First-principles data

At the rev-vdW-DF2 level, a (11-20)-oriented LiBa2AgP2 surface (P-6m2, hexagonal) (11.1 Å thin film) shows an EA of 3.0 eV.
At the HISS level, a neutral W vacancy defect (site 1 of 5) in W5AlN6 (P3m1, trigonal) (48-atom simulation cell) shows an electronic density of states near the Fermi level (within about 0.4 eV) of 0.382 states/eV per atom.